Calculated properties

r2SCAN predicts that a (001) slab of Mg2GeO4 (space group Imma) has a specific surface energy of 1.2 J/m². r2SCAN gives a (10-17) slab of BaPb(BO3)2 (space group R-3) a specific surface energy of 0.8 J/m².